Calculated properties

We ran r2SCAN with semicore states on an O atom (bonded to 1 In and 3 Zn at 1.89 to 2.41 Å) in a-InZnO (In:Zn = 1:3) (defect-free, quenched sample 4) (remark: such values missed their lab check; a learned potential made the glass; the sign means little, as η is near 1) and found that its quadrupole coupling C_Q of ¹⁷O is -1.34 MHz. When an O atom (bonded to 3 In and 1 Zn at 1.95 to 2.25 Å) in amorphous indium gallium zinc oxide with an atomic ratio of In:Ga:Zn = 3:1:2 (defect-free, quenched sample 2) is calculated with LAK on r2SCAN geometries (remark: such values missed their lab check; a learned potential made the glass), the quadrupole coupling C_Q of ¹⁷O is -1.84 MHz. We ran HSE06 on r2SCAN geometries on an O atom (bonded to 1 In, 1 Ga and 1 Zn at 1.86 to 2.16 Å) in InGaZnO4 in the amorphous state (defect-free, quenched sample 7) (remark: such values missed their lab check; a learned potential made the glass; the sign means little, as η is near 1) and found that its quadrupole coupling C_Q of ¹⁷O is -4.44 MHz. We ran LAK on r2SCAN geometries on an O atom (neighbours Ga at 1.84 Å (which has 4 O), Zn at 1.95 Å (4 O), Zn at 1.95 Å (4 O), Zn at 2.41 Å (4 O); 2.58 Å from the defect) at an O vacancy holding one H (charge +1; as H on metal; the missing O was bonded to 1 In and 2 Zn; nearest metals Zn at 1.8 Å, Zn at 1.9 Å, In at 2.8 Å, Zn at 2.8 Å and Zn at 3.3 Å) in amorphous In-Ga-Zn oxide (In:Ga:Zn = 1:1:2) (remark: such values missed their lab check; a learned potential made the glass) and found that its quadrupole coupling C_Q of ¹⁷O is 3.30 MHz and its field-gradient asymmetry η is 0.61. When an O atom (bonded to 1 In, 1 Ga and 1 Zn; 2.84 Å from the defect) at an O vacancy holding one H (charge -1; as H on metal; the missing O was bonded to 2 In, 1 Ga and 1 Zn; nearest metals In at 1.5 Å, In at 1.8 Å, In at 2.6 Å, In at 2.8 Å and Ga at 3.4 Å) in amorphous indium gallium zinc oxide with an atomic ratio of In:Ga:Zn = 2:3:1 is calculated with LAK on r2SCAN geometries (remark: such values missed their lab check; a learned potential made the glass; metals trap two of the electrons, and in HSE06 such forms are almost never as stable as charge +1), the quadrupole coupling C_Q of ¹⁷O is 4.84 MHz. We ran HSE06 on r2SCAN geometries on an O atom (bonded to 1 In and 3 Zn; 3.25 Å from the defect) at an O vacancy holding one H (charge +1; as H on metal; the missing O was bonded to 1 In and 3 Zn; nearest metals Zn at 1.9 Å, Zn at 2.0 Å, Zn at 2.2 Å, In at 2.4 Å and Zn at 3.0 Å) in a-InZnO (In:Zn = 1:1) (remark: such values missed their lab check; a learned potential made the glass) and found that its quadrupole coupling C_Q of ¹⁷O is -2.44 MHz. We ran LAK on r2SCAN geometries on an O atom (bonded to 4 Zn; 3.61 Å from the defect) (the higher in coupling of 2 such) at interstitial H (charge +1; as a hydroxyl; nearest metals Zn at 2.3 Å, Zn at 2.4 Å, Zn at 2.4 Å, Zn at 2.6 Å and Zn at 2.7 Å) in amorphous indium gallium zinc oxide with an atomic ratio of In:Ga:Zn = 1:1:4 (remark: such values missed their lab check; a learned potential made the glass; includes a lasting rearrangement of the glass) and found that its quadrupole coupling C_Q of ¹⁷O is 2.03 MHz. When an O atom (bonded to 3 In and 1 Zn; 2.92 Å from the defect) at interstitial H (charge -1; as a hydroxyl; nearest metals Zn at 2.3 Å, In at 2.5 Å, In at 2.6 Å, In at 2.6 Å and In at 2.8 Å) in amorphous indium gallium zinc oxide with an atomic ratio of In:Ga:Zn = 4:1:1 is calculated with r2SCAN (remark: such values missed their lab check; a learned potential made the glass; it may ionize in a larger cell; metals trap two of the electrons, and in HSE06 such forms are almost never as stable as charge +1), the quadrupole coupling C_Q of ¹⁷O is 1.56 MHz and the field-gradient asymmetry η is 0.66. We ran LAK on r2SCAN geometries on an O atom (bonded to 2 In, 1 Ga and 1 Zn; 3.97 Å from the defect) at interstitial H (charge -1; as a hydroxyl; nearest metals Ga at 2.5 Å, Ga at 2.6 Å, Ga at 2.6 Å, In at 2.7 Å and Ga at 3.4 Å) in amorphous indium gallium zinc oxide with an atomic ratio of In:Ga:Zn = 1:2:1 (remark: such values missed their lab check; a learned potential made the glass; metals trap two of the electrons, and in HSE06 such forms are almost never as stable as charge +1; includes a lasting rearrangement of the glass) and found that its quadrupole coupling C_Q of ¹⁷O is -2.42 MHz. We ran r2SCAN on an O atom (bonded to 1 In, 1 Ga and 1 Zn at 1.84 to 2.20 Å) in amorphous indium gallium zinc oxide with an atomic ratio of In:Ga:Zn = 2:2:1 (defect-free, quenched sample 7) (remark: such values missed their lab check; a learned potential made the glass) and found that its quadrupole coupling C_Q of ¹⁷O is -3.26 MHz and its field-gradient asymmetry η is 0.78. We ran HSE06 on r2SCAN geometries on an O atom (bonded to 4 In at 2.10 to 2.43 Å) in a-InGaO (In:Ga = 2:1) (defect-free, quenched sample 1) (remark: such values missed their lab check; a learned potential made the glass) and found that its quadrupole coupling C_Q of ¹⁷O is 2.70 MHz. When an O atom (bonded to 3 In and 1 Ga at 1.87 to 2.51 Å) in amorphous In-Ga-Zn oxide (In:Ga:Zn = 3:1:1) (defect-free, quenched sample 2) is calculated with LAK on r2SCAN geometries (remark: such values missed their lab check; a learned potential made the glass), the quadrupole coupling C_Q of ¹⁷O is 3.07 MHz. We ran LAK on r2SCAN geometries on an O atom (bonded to 1 Ga and 2 Zn; 2.90 Å from the defect) at an O vacancy holding one H (charge -1; as H on metal; the missing O was bonded to 2 Ga and 1 Zn; nearest metals Ga at 1.6 Å, Ga at 1.7 Å, Zn at 2.1 Å, Zn at 2.6 Å and Zn at 3.5 Å) in a-GaZnO (Ga:Zn = 1:2) (remark: such values missed their lab check; a learned potential made the glass; metals trap two of the electrons, and in HSE06 such forms are almost never as stable as charge +1) and found that its quadrupole coupling C_Q of ¹⁷O is 4.28 MHz. We ran HSE06 on r2SCAN geometries on an O atom (bonded to 2 In and 2 Zn; 3.36 Å from the defect) at an O vacancy holding one H (charge -1; as H on metal; the missing O was bonded to 2 In and 2 Zn; nearest metals Zn at 1.9 Å, In at 1.9 Å, Zn at 2.3 Å, In at 2.6 Å and Zn at 3.7 Å) in amorphous indium gallium zinc oxide with an atomic ratio of In:Ga:Zn = 2:1:3 (remark: such values missed their lab check; a learned potential made the glass; it may ionize in a larger cell; metals trap two of the electrons, and in HSE06 such forms are almost never as stable as charge +1) and found that its quadrupole coupling C_Q of ¹⁷O is 1.92 MHz. We ran r2SCAN on an O atom (bonded to 2 Ga and 2 Zn at 1.88 to 2.23 Å) in amorphous indium gallium zinc oxide with an atomic ratio of In:Ga:Zn = 2:1:1 (defect-free, quenched sample 1) (remark: such values missed their lab check; a learned potential made the glass) and found that its quadrupole coupling C_Q of ¹⁷O is 1.77 MHz and its field-gradient asymmetry η is 0.59. We ran LAK on r2SCAN geometries on an O atom (bonded to 2 In and 1 Ga; 2.73 Å from the defect) at an O vacancy (charge 0; the missing O was bonded to 2 In and 1 Ga; nearest metals In at 1.6 Å, In at 1.8 Å, Ga at 2.2 Å, Ga at 3.6 Å and Ga at 3.7 Å) in a-InGaO (In:Ga = 1:1) (remark: such values missed their lab check; a learned potential made the glass) and found that its quadrupole coupling C_Q of ¹⁷O is 5.28 MHz. When an O atom (bonded to 3 In; 3.78 Å from the defect) at interstitial H (charge +1; as a hydroxyl; nearest metals In at 2.6 Å, In at 2.7 Å, Zn at 2.7 Å, Zn at 2.8 Å and Zn at 3.0 Å) in amorphous indium gallium zinc oxide with an atomic ratio of In:Ga:Zn = 2:1:2 is calculated with HSE06 on r2SCAN geometries (remark: such values missed their lab check; a learned potential made the glass), the quadrupole coupling C_Q of ¹⁷O is 6.03 MHz. When an O atom (bonded to 1 In, 1 Ga and 1 Zn at 1.85 to 2.18 Å) in amorphous In-Ga-Zn oxide (In:Ga:Zn = 5:1:6) (defect-free, quenched sample 1) is calculated with HSE06 on r2SCAN geometries (remark: such values missed their lab check; a learned potential made the glass; the sign means little, as η is near 1), the quadrupole coupling C_Q of ¹⁷O is 3.90 MHz. When an O atom (bonded to 4 In and 1 Zn; to 3 In and 1 Zn without the defect; 2.88 Å from the defect) at an O vacancy holding one H (charge +1; as H on metal; the missing O was bonded to 3 In and 1 Zn; nearest metals Zn at 2.2 Å, In at 2.2 Å, In at 2.3 Å, In at 2.3 Å and Zn at 3.4 Å) in a-InZnO (In:Zn = 2:1) is calculated with HSE06 on r2SCAN geometries (remark: such values missed their lab check; a learned potential made the glass), the quadrupole coupling C_Q of ¹⁷O is -2.13 MHz. We ran HSE06 on r2SCAN geometries on an O atom (bonded to 3 In and 1 Zn; 3.06 Å from the defect) at interstitial H (charge -1; as H on metal; nearest metals In at 1.7 Å, In at 2.2 Å, Zn at 2.3 Å, Zn at 3.4 Å and In at 3.5 Å) in amorphous indium gallium zinc oxide with an atomic ratio of In:Ga:Zn = 10:1:1 (remark: such values missed their lab check; a learned potential made the glass; usually not the lowest form at this charge; includes a lasting rearrangement of the glass) and found that its quadrupole coupling C_Q of ¹⁷O is 4.04 MHz. When an O atom (bonded to 3 Zn; to 1 Ga and 3 Zn without the defect; 2.31 Å from the defect) at an O vacancy holding one H (charge +1; as H on metal; the missing O was bonded to 2 Ga and 2 Zn; nearest metals Ga at 1.8 Å, Zn at 2.1 Å, Ga at 2.4 Å, Zn at 2.6 Å and Ga at 3.4 Å) in amorphous Ga-Zn oxide (Ga:Zn = 2:1) is calculated with HSE06 on r2SCAN geometries (remark: such values missed their lab check; a learned potential made the glass), the quadrupole coupling C_Q of ¹⁷O is 5.24 MHz. We ran HSE06 on r2SCAN geometries on an O atom (bonded to 2 In and 1 Zn; to 2 In, 1 Ga and 1 Zn without the defect; 1.75 Å from the defect) at an O vacancy (charge 0; the missing O was bonded to 3 In and 1 Zn; nearest metals In at 1.7 Å, In at 1.9 Å, Zn at 2.2 Å, In at 2.7 Å and In at 3.5 Å) in amorphous indium gallium zinc oxide with an atomic ratio of In:Ga:Zn = 5:1:3 (remark: such values missed their lab check; a learned potential made the glass) and found that its quadrupole coupling C_Q of ¹⁷O is 3.33 MHz. We ran HSE06 on r2SCAN geometries on an O atom (bonded to 1 In, 1 Ga and 2 Zn; 2.86 Å from the defect) at interstitial H (charge -1; as H on metal; nearest metals In at 1.8 Å, Ga at 2.7 Å, Ga at 2.7 Å, Zn at 2.8 Å and Zn at 2.9 Å) in amorphous indium gallium zinc oxide with an atomic ratio of In:Ga:Zn = 1:3:2 (remark: such values missed their lab check; a learned potential made the glass; usually not the lowest form at this charge; the sign means little, as η is near 1) and found that its quadrupole coupling C_Q of ¹⁷O is 3.49 MHz.